DFT results

Formula  Space group  Case  Functional  Remark  Result
Bi₇O₁₈Ta₃  P1  -  r²SCAN  -  electronic part of the relative permittivity at the r²SCAN level 5.67
karrooite (magnesium dititanate)  Cmcm  -  r2SCAN's harmonic phonons, and in part a learned potential's expansion of a structure that it relaxed and DFT didn't  -  band gap shift due to zero-point motion, with phonons from r2SCAN -545 meV; vibrational correction to the static bandgap at room temperature from r2SCAN lattice dynamics -592 meV; slope of E_g(T) near 300 K with phonons from r2SCAN -0.397 meV/K
Al₃Mn₄  C2/m  (1 0 0) surface plane  r²SCAN  -  workfunction 4.16 eV
Y2TiN  Immm  -  r2SCAN+rVV10  the magnetic order is undecided  net spin moment 0.07 μB per atom
W5Si3  I4/mcm  (101) surface  RPBE  -  DFT-RPBE adsorption energy E_ads of O -1.36 eV
scandium monogermanide  Pnma  (1 1 0) surface plane  r²SCAN  -  workfunction 3.85 eV
C₃Mo₂Ti₂  C2/m  -  r²SCAN  -  mass density 6.78 g/cm^3; energy relative to competing phases 35 meV per atom; cohesive energy 6.83 eV/atom; Fermi-level density of states 0.35 per eV per atom
PbMg18Hg17S36  C2  -  r²SCAN  -  formation energy -0.92 eV/atom
Ga₄Sb₂SnTe  I4̄2m  -  QSGW with the vertex  -  QP energy gap at the vertex-corrected QSGW level 0.85 eV; lowest direct QP bandgap (QSGW incl. vertex correction) 0.85 eV
AsBa₄BiO  I4mm  -  HSE06  -  computed minimum vertical gap between the valence and conduction bands 1.12 eV
CsCl-type IrTm  -  -  r²SCAN  -  mass density 15.87 g/cm^3; energy relative to competing phases -42 meV per atom; Fermi-level density of states 0.25 per eV per atom
La₂NbO₅  Pnma  -  HSE06  -  computed bandgap energy 1.47 eV
CaF₅Sb  Cmcm  -  r2SCAN+rVV10  -  bulk modulus B 63 GPa
AsInSi  Imm2  point defect Liᵢ  the study of a defect (r2SCAN+rVV10, against HSE06's band edges)  -  ΔE_f of the defect at midgap under optimal growth conditions for its formation 0.58 eV; ΔE_f of the interstitial (E_F at mid-gap, μ of the pure element) -0.34 eV
K3Nb(O2)4  I-42m  -  r2SCAN+rVV10  -  formation energy -1.58 eV/atom
Y5Ga3  C2/c  no spin  r²SCAN  -  formation energy -0.60 eV/atom
Al₄C₄Si  Pnma  -  r²SCAN  -  formation energy -0.20 eV/atom
O₂₀Sb₁₂Si  I23  -  r²SCAN  -  mass density 6.13 g/cm^3; energy relative to competing phases 69 meV per atom; cohesive energy 4.27 eV/atom
BaIrSr  P2₁/m  -  r2SCAN+rVV10  -  formation energy -0.19 eV/atom
Mn3Ga9Ge  P63/mmc  -  r²SCAN  -  net spin moment 0.00 μB per atom
Nb₆O₁₆Sr  Amm2  (0 0 1) surface plane  r²SCAN  may be polar  surface energy 1.12 J m⁻²
Ga₂₄In₇N₃₂Zn  P4̄3m  -  r2SCANh  -  computed bandgap energy 0.00 eV
TiSnO4  I41md  -  r²SCAN  -  mass density 5.66 g/cm^3; energy relative to competing phases 49 meV per atom; cohesive energy 5.77 eV/atom
CdHf₂Rh₃  P4/mmm  (0 0 1) surface plane  r²SCAN  -  surface energy 1.41 J m⁻²
Hg₆O₇Si₂  C2/m  -  r²SCAN  -  G 24 GPa; Young's modulus E 65 GPa
FeCo4Al  P3m1  -  r²SCAN  -  maximum local magnetic moment 2.99 μ_B; saturation magnetisation μ_0M_s 1.65 T; magnitude of the spin polarization at the Fermi level 57 %; energy of the lowest non-ferromagnetic order relative to the ferromagnetic state 96 meV per magnetic atom
CuNb3O8  P21/c  -  r²SCAN  -  net spin moment 0.00 μB per atom
titanium(IV) carbonate  R3̄  -  r2SCAN+rVV10  -  atomic volume 11.1 Å^3/atom
C₂NbTi₃  R3̄m  dilute Si dopant  r²SCAN  -  enthalpy of solution of Si substituting for C 0.55 eV; C-site substitutional solution enthalpy of Si at solute saturation 2.71 eV; ΔV per Si-for-C substitution 8.5 Å³
AlCoFe₂  Immm  (1 1 2) surface plane  r²SCAN  on (112), O next to Fe, H to Co and Fe  activation barrier E_a for H₂O(ads) dissociation calculated with the r2SCAN functional 0.64 eV; r2SCAN H₂O(g) dissociative chemisorption barrier 0.09 eV; r2SCAN TS energy for H₂O dissociation relative to the gas-phase molecule and clean surface 0.094 eV
Sc3SiSe2  C2/c  -  r2SCAN+rVV10  -  bulk modulus B 87 GPa
Ca₅Sb₃  P6₃/mcm  -  r2SCAN+rVV10  -  G 29 GPa; Young's modulus E 70 GPa